DFT results

| compound | symmetry | case | method | result | expt. |
|---|---|---|---|---|---|
| TlHfS₂Cl | P2₁/m | uniaxially strained by -1.5% along [010] | r2SCAN | a-axis lattice constant 8.464 Å; lattice parameter b 3.643 Å; unit-cell edge length c 8.890 Å; mass density 6.057 g/cm^3; mean distance to the closest neighbouring atom 2.630 Å; smallest first-neighbour distance of sulfur 2.497 Å | - |
| TiRh3 | P63/mmc | - | r2SCAN | a-axis lattice constant 5.462 Å; unit-cell edge length c 4.331 Å; mass density 10.58 g/cm^3; mean distance to the closest neighbouring atom 2.678 Å | TiRh3 (Pm-3m): density = 10.51 g/cm³ |
| CaNi4O8 | R-3m | +0.5% biaxial strain in the (0001) plane | r2SCAN | a-axis lattice constant 5.686 Å; unit-cell edge length c 16.64 Å; mass density 4.309 g/cm^3; mean distance to the closest neighbouring atom 1.923 Å; smallest first-neighbour distance of calcium 2.365 Å; longest Ca–X distance (X = first-shell neighbor) 2.365 Å | - |
| LaAuS₂ | Pmma | - | r2SCAN | a-axis lattice constant 5.950 Å; lattice parameter b 5.862 Å; unit-cell edge length c 5.840 Å; mass density 6.521 g/cm^3; mean distance to the closest neighbouring atom 2.627 Å | - |
| tetragonal GeO₂ | - | uniaxially strained by +0.8% along [110] | r2SCAN | a-axis lattice constant 4.434 Å; unit-cell edge length c 2.870 Å; mass density 6.158 g/cm^3; mean distance to the closest neighbouring atom 1.881 Å; smallest first-neighbour distance of germanium 1.878 Å; longest Ge–X distance (X = first-shell neighbor) 1.927 Å | unstrained GeO2 (rutile, P42/mnm): a = 4.39, c = 2.86 Å; unstrained GeO2 (tetragonal, P42/mnm): density = 6.3 g/cm³ |
| ordered Ge₀.₂₅Si₀.₇₅ | R-3 | - | r2SCAN | a-axis lattice constant 9.506 Å; unit-cell edge length c 5.803 Å; mass density 3.442 g/cm^3; mean distance to the closest neighbouring atom 2.345 Å; smallest first-neighbour distance of germanium 2.431 Å; longest Ge–X distance (X = first-shell neighbor) 2.446 Å | - |
| YCuMnGe₂ | I-4m2 | uniaxially strained by +0.75% along [110] | r2SCAN | a-axis lattice constant 4.065 Å; unit-cell edge length c 10.59 Å; mass density 6.692 g/cm^3; mean distance to the closest neighbouring atom 2.601 Å; smallest first-neighbour distance of yttrium 3.119 Å; longest Y–X distance (X = first-shell neighbor) 3.338 Å | - |
| IrPdGe | P-62m | - | r2SCAN | a-axis lattice constant 6.412 Å; unit-cell edge length c 3.807 Å; mass density 13.65 g/cm^3; mean distance to the closest neighbouring atom 2.484 Å | - |
| Ga₂AlP₃ | P3m1 | ε_biax = -1% in the (0001) plane | r2SCAN | a-axis lattice constant 3.821 Å; unit-cell edge length c 9.494 Å; mass density 3.588 g/cm^3; mean distance to the closest neighbouring atom 2.347 Å; smallest first-neighbour distance of aluminum 2.347 Å; longest Al–X distance (X = first-shell neighbor) 2.365 Å | - |
| ordered BaS₀.₅Se₀.₅ | R-3m | uniaxially strained by -0.8% along [0001] | HSE06 | a-axis lattice constant 4.617 Å; unit-cell edge length c 22.41 Å; mass density 4.644 g/cm^3; mean distance to the closest neighbouring atom 3.238 Å; smallest first-neighbour distance of barium 3.220 Å; longest Ba–X distance (X = first-shell neighbor) 3.290 Å | - |
| TlAlPAs | Cc | - | PBEsol | a-axis lattice constant 8.250 Å; lattice parameter b 8.248 Å; unit-cell edge length c 7.101 Å; mass density 5.670 g/cm^3; mean distance to the closest neighbouring atom 2.451 Å; ∠(a, c) of the conventional cell 125.2 deg | - |
| CsAcTeSe | R3m | +1% uniaxial strain along [11-20] | r2SCAN | a-axis lattice constant 4.737 Å; unit-cell edge length c 26.37 Å; mass density 5.471 g/cm^3; mean distance to the closest neighbouring atom 3.349 Å; smallest first-neighbour distance of tellurium 3.345 Å; longest Te–X distance (X = first-shell neighbor) 3.352 Å | - |